First-principles data

compound, space group, system, theory, remark, result, experiment
NaAu3ZrSe2S2, No. 35, on the lattice of NaAg3ZrSe2S2, DFT-PBEsol, -, onset of the high-absorption region (α ≥ 10/μm) 1.817 eV; reflectance R at λ = 589 nm 31.94 %; n at 589 nm 3.376; imaginary part of the refractive index at 589 nm 0.831; n at 193 nm 2.223; imaginary part of the refractive index at 193 nm 1.453, -
HfScIr2, P42/mmc, -, DFT (r2SCAN), "doubtful: the cells may differ in a second way, such as a distortion that only some of them made, so their differences needn't come from the stated change", N(E) within ~0.4 eV of E_F 0.664 states/eV per atom, -
MnGe4S5, No. 79, -, DFT (r2SCAN), not the ground state, atomic volume 21 Å3/atom, -
Ti-Nb-Ru-Al compound TiNb2Ru4Al, No. 160, R3m order with 25% unlike pairs, SevenNet-l3i5 (machine-learned potential), -, G_H 46.23 GPa; isotropic Young's modulus in the Voigt–Reuss–Hill (VRH) scheme 130.3 GPa; highest phonon frequency at q = 0 for the cell used in the calculation 281.2 cm^-1; energy relative to the R-3m ordering with 100% unlike pairs 27.56 meV per atom; Poisson's ratio from the Hill-averaged bulk and shear moduli 0.409; polycrystalline longitudinal sound velocity 5.751 km/s, -
Hf2CoN2 (hafnium cobalt nitride), No. 139, -, MACE-MPA-0 (machine-learned potential), -, G_H 114.5 GPa; isotropic Young's modulus in the Voigt–Reuss–Hill (VRH) scheme 293.4 GPa; elastic tensor component C11 377.4 GPa; elastic tensor component C12 179.5 GPa; elastic tensor component C13 151.1 GPa; elastic tensor component C33 311.8 GPa, -
face-centered cubic argon, -, at 4.5 GPa, vdW-DF-cx, -, theoretical E_g (direct) 9.417 eV, "Ar (solid, Fm-3m) at ambient pressure: band gap = 14.16 eV (4.2 K, exciton absorption series limit)"
Cd3Zn2STe4, No. 8, -, HSE12s, -, theoretical E_gap 1.7 eV, -
TiMo3SSe7, No. 8, at 4 GPa, r²SCAN+rVV10, -, N(E) within ~0.4 eV of E_F 0.289 states/eV per atom, -
Mg-Fe-Pd compound MgFePd6, No. 107, -, PET-OMat-S (machine-learned potential), -, elastic tensor component C44 77.46 GPa; Poisson's ratio from the Hill-averaged bulk and shear moduli 0.335; polycrystalline longitudinal sound velocity 4.557 km/s; transverse wave speed c_T in a polycrystalline solid 2.268 km/s; Debye temperature from elastic wave velocities 306.2 K, -
W2GaC (tungsten gallium carbide), No. 160, on the lattice of Nb2GaC, r²SCAN+SOC, -, N(E) within ~0.2 eV of E_F 0.673 states/eV per atom; average v_F 4.283 10⁵ m/s, -
Lu2SbO2, No. 139, -, DFT-PBEsol, -, elastic tensor component C33 135.2 GPa; elastic tensor component C44 24.51 GPa; Poisson's ratio from the Hill-averaged bulk and shear moduli 0.298; polycrystalline longitudinal sound velocity 3.817 km/s; transverse wave speed c_T in a polycrystalline solid 2.047 km/s; Debye temperature from elastic wave velocities 259.8 K, -
Pt-Cu compound Pt3Cu5, No. 99, on the lattice of Ni3Cu5, MS-PBEl, -, N(E) within ~0.2 eV of E_F 0.469 states/eV per atom, -
Sr2As2O2S3, C2/m, -, DFT (r2SCAN), -, formation energy from the elements -1.6 eV/atom, -
Al4GaNP4, Imm2, "+2% uniaxial strain along [001], other dimensions held", DFT (r2SCAN), -, mean nearest-neighbour (NN) spacing 2.199 Å; smallest first-neighbour distance of gallium 2.193 Å; longest Ga–X distance (X = first-shell neighbor) 2.376 Å, -
NaGaCl3Br, No. 8, -2.4% uniaxial strain along [010], DFT (r2SCAN), -, longest Br–X distance (X = first-shell neighbor) 2.329 Å, -
BaCuSb (barium copper antimonide), No. 194, +1.5% biaxial strain in the (10-10) plane, hybrid DFT (HSE06), doubtful: so small a gap may close between the k-points, theoretical E_gap 0.0 eV, -
Pt-Pd-Ga compound PtPd2Ga, No. 69, -, DFT (r2SCAN), -, N(E) within ~0.4 eV of E_F 0.551 states/eV per atom, -
Hf-Ga compound HfGa12, No. 225, -, DFT (r2SCAN), doubtful: two programs disagree under PBEsol, atomic volume 22 Å3/atom, -
Zn7S3Se4, Imm2, +0.5% biaxial strain in the (001) plane, Stillinger-Weber (force field), -, strain energy 0.365 meV per atom; mean biaxial stress (tension positive) 0.553 GPa, -
Sr2Ca2Sb2Se, No. 139, -, rSCAN, -, theoretical E_gap 1.1 eV, -
NbCoNO, P4/nmm, -, DFT (LDA), -, theoretical E_gap 0.0 eV, -
ScTi2CrO6, R3, -, MS0, doubtful, theoretical E_gap 0.4 eV, -
NbFeAs, P-62m, -, PET-OMat-S (machine-learned potential), not the ground state, G_H 73.27 GPa; isotropic Young's modulus in the Voigt–Reuss–Hill (VRH) scheme 189.7 GPa; elastic tensor component C11 239.3 GPa; elastic tensor component C12 92.43 GPa; elastic tensor component C13 121.7 GPa; elastic tensor component C33 233.7 GPa, -
SbCr2AlO6, No. 146, -, DFT-PBEsol, without LO-TO splitting, highest-frequency Γ mode without LO–TO splitting 624 cm^-1, -
Ca3OTe2, No. 164, -, DFT-PBEsol, without LO-TO splitting, highest-frequency Γ mode without LO–TO splitting 305 cm^-1, -
Ni-Bi compound Ni3Bi, No. 139, -, PBEsol+DMFT, -, largest long-lived d-shell local moment in the paramagnetic state 0.122 μ_B; maximum short-time (τ = 0) d-shell moment 0.964 μ_B; quasiparticle mass renormalization 1.567, -
Ga4Al2AsSb5, No. 5, -1% biaxial strain in the (001) plane, hybrid DFT (HSE06), doubtful, electron band mass 0.16 m_0, -
Zr-Nb-Fe compound ZrNb3Fe, No. 160, -, PET-OMat-S (machine-learned potential), -, elastic tensor component C44 47.76 GPa; Poisson's ratio from the Hill-averaged bulk and shear moduli 0.382; polycrystalline longitudinal sound velocity 4.818 km/s; transverse wave speed c_T in a polycrystalline solid 2.105 km/s; Debye temperature from elastic wave velocities 273.2 K, -
TiNi3SiGe, P-6m2, at 2 GPa, LAK, -, N(E) within ~0.2 eV of E_F 0.644 states/eV per atom, -
Al2B4As3PSb2, Cm, -, DFT-PBEsol, doubtful, electron band mass 0.32 m_0, -
Hf-Mn-Ru compound Hf5Mn4Ru, No. 123, -, DFT-PBEsol, -, elastic tensor component C11 315.6 GPa; elastic tensor component C12 103.1 GPa; elastic tensor component C13 107.0 GPa; elastic tensor component C33 313.8 GPa; elastic tensor component C44 59.00 GPa; Poisson's ratio from the Hill-averaged bulk and shear moduli 0.312, -
Zn4SeTe2S, Cm, +1.6% uniaxial strain along [001], hybrid DFT (HSE06), -, lattice parameter a 15.36 Å; unit-cell edge length b 4.119 Å; unit-cell edge length c 7.259 Å; density ρ 5.151 g/cc; mean nearest-neighbour (NN) spacing 2.478 Å; smallest first-neighbour distance of zinc 2.376 Å, -